## amorphous HfO2 with 6.7 OH per nm², reaction [C5H7O2]* + HfCpCl3 → Cl* + [C5H7O2]Hf(C5H5)Cl2* (HfCpCl3 = trichloro(cyclopentadienyl)hafnium) at a full inhibitor layer of acetylacetone (enol) (bound by Hacac + OH* → C5H7O2* + H2O; 3.3 per nm²), less one molecule per cell,, 1.19 nm² cell
r²SCAN+rVV10 results
remark: not checked against measurements; in the adsorbed product the ligand only bridges to the surface; one patch of a glass that a learned potential made
E(adsorbed products) − E(separated reactants): -0.48 eV

## model Ru native oxide: disordered RuO$_{2}$ overlayer on Ru(0001), 3.8 OH per nm², reaction RuCp2 → Ru(C5H5)* + C5H5* (RuCp2 = bis(cyclopentadienyl)ruthenium), 1.57 nm² surface unit cell, gas-phase pressure of 10 Pa
transition-state theory on optB88-vdW//r²SCAN+rVV10 results
remark: r2SCAN+rVV10 missed its lab check on sticking probabilities; a lower path may exist; a structure isn't fully relaxed; its electronic state is in doubt; one patch of a glass that a learned potential made; the saddle may be that of another motion
Arrhenius parameter E$_{a}$ for the rate constant from the adsorbed state at 250 °C: 1.41 eV
decadic logarithm of the rate coefficient in s⁻¹ for reaction out of the adsorbed state at 250 °C: 0.1
log10 of the backward rate constant (s⁻¹) at 250 °C: 5.4
log10 of the site-normalized forward reaction rate in s⁻¹ at 250 °C, treating the reaction as irreversible: -2.7

## amorphous SiO2 with 4.1 OH per nm², reaction O-H* + Cu(dmap)2 → O-Cu(dmap)* + Hdmap (Cu(dmap)2 = bis(1-dimethylamino-2-propoxo)copper) at a full inhibitor layer of (dimethylamino)trimethylsilane (bound by SiMe3(NMe2) + H* → SiC3H9* + C2H7N; 2.8 per nm²), 1.45 nm² cell, gas at 10 Pa
transition-state theory on optB88-vdW//r²SCAN+rVV10 results
remark: not checked against measurements; crowded by its periodic images; one patch of a glass that a learned potential made; the slab has a lower form; with estimated vibrations
Arrhenius parameter E$_{a}$ for the rate constant from the adsorbed state at 250 °C: 1.91 eV
decadic logarithm of the rate coefficient in s⁻¹ for reaction out of the adsorbed state at 250 °C: -8.5

## bare c-TaN(100) (distorted), tetrakis(dimethylamido)hafnium adsorbed on a full inhibitor layer of aniline (bound by aniline → C6H6N* + ½ H2; 3.9 per nm²), 1.54 nm² surface unit cell, gas-phase pressure of 10 Pa
transition-state theory on rev-vdW-DF2//r²SCAN+rVV10 results
remark: not checked against measurements; its electronic state is in doubt; the ideal slab's distortion is peculiar to this cell; with estimated vibrations
log10 θ$_{eq}$ of the intact molecule at 250 °C, neglecting reactions: -9.8

## (NH$_{2}$ + H)/Si(100)-(2×1) (1 NH$_{2}$ and 1 H per dimer, all NH$_{2}$ on the same side of the row), reaction Si-H* + MoCl5 → Si-Cl* + MoHCl4, 1.18 nm² surface unit cell
HSE06-D3(BJ)//r²SCAN+rVV10 results
remark: r2SCAN+rVV10 missed its lab check on barriers; its electronic state is in doubt
transition-state level, with the zero of energy at the separated reactants: -0.70 eV

## amorphous Al2O3 with 7.2 OH per nm², carrying the product of O-H* + RuCp2 → O-Ru(C5H5)* + CpH, reaction Ru(C5H5)* + H2 → RuH(C5H5)* + H* (with that H on an atom that held the fragment), 1.11 nm² cell
rev-vdW-DF2//r²SCAN+rVV10 results
remark: not checked against measurements; one patch of a glass that a learned potential made; the slab has a lower form
transition-state level, with the zero of energy at the separated reactants: 0.86 eV
E(adsorbed products) − E(separated reactants): 0.23 eV

## bare (100) face of TiN, reaction [C6H13S]* + MoCl5 → Cl* + [C6H13S]MoCl4 at a full inhibitor layer of hexanethiol (bound by HexSH → C6H13S* + ½ H2; 5.6 per nm²), less one molecule per cell,, 1.78 nm² surface unit cell, gas-phase pressure of 10 Pa
transition-state theory on optB88-vdW//r²SCAN+rVV10 results
remark: not checked against measurements; from a constrained structure, not a true saddle; the adsorbed precursor is ionized, so this holds only at about one per cell; the products lie above the transition state; with estimated vibrations
log10 of the site-normalised net rate (s⁻¹) at 400 °C, parallel reactions not considered: 0.3
log10 of the site-normalised net rate (s⁻¹) at 550 °C, parallel reactions not considered: -0.1

## wurtzite CoO(0001) with 5.7 bridging OH per nm² (a model of cobalt's native oxide), reaction [C4H9S]* + Ru(tmm)(CO)3 → [C4H9S]Ru(tmm)(CO)2* + CO (Ru(tmm)(CO)3 = tricarbonyl(trimethylenemethane)ruthenium) at a full inhibitor layer of butanethiol (bound by BuSH + OH* → C4H9S* + H2O; 5.7 per nm²), less one molecule per cell,, 1.40 nm² cell, gas at 10 Pa
transition-state theory on r²SCAN+rVV10 results
remark: not checked against measurements; from a constrained structure, not a true saddle; the final products' energy is unknown; with estimated vibrations
log10 of the site-normalised net rate (s⁻¹) at 150 °C, parallel reactions not considered: -45.5
log10 of the site-normalised net rate (s⁻¹) at 250 °C, parallel reactions not considered: -36.9
log10 of the site-normalised net rate (s⁻¹) at 350 °C, parallel reactions not considered: -31.1

## clean Cu(111) surface, reaction Si(NCO)4 → Si(NCO)3* + NCO* at a full inhibitor layer of aniline (bound by aniline → C6H6N* + ½ H2; 5.4 per nm²), less one molecule per cell,, 1.48 nm² surface unit cell
optB88-vdW//r²SCAN+rVV10 results
remark: not checked against measurements; a surface atom is drawn up, over an unknown barrier
E(adsorbed products) − E(separated reactants): 1.35 eV

## amorphous MoO3 with 4.1 OH per nm² (a model of molybdenum's native oxide), carrying the product of O-H* + MoO2(acac)2 → O-MoO2(acac)* + Hacac, reaction MoO2(acac)* + H2 → (MoO2(acac)·H2)* (with its H-H bond parted), 1.46 nm² cell
HSE06-D3(BJ)//r²SCAN+rVV10 results
remark: not checked against measurements; from a constrained structure, not a true saddle; one patch of a glass that a learned potential made; the precursor's own reaction is doubtful
reaction barrier from the adsorbed state: 1.83 eV
transition-state level, with the zero of energy at the separated reactants: 1.72 eV

## clean W(110) surface, MoO2Br2 adsorbed on a full inhibitor layer of bis(dimethylamino)dimethylsilane (bound by SiMe2(NMe2)2 → SiC4H12N* + C2H6N*; 1.3 per nm²), 1.48 nm² surface unit cell
rev-vdW-DF2//r²SCAN+rVV10 results
remark: not checked against measurements
molecular adsorption energy (negative if bound): -0.96 eV

## clean Ru(0001) surface, tetrakis(tert-butoxo)hafnium adsorbed on a full inhibitor layer of (dimethylamino)trimethylsilane (bound by SiMe3(NMe2) → SiC5H14N* + ½ H2; 1.9 per nm²), 1.57 nm² surface unit cell
rev-vdW-DF2//r²SCAN+rVV10 results
remark: not checked against measurements
molecular adsorption energy (negative if bound): -0.64 eV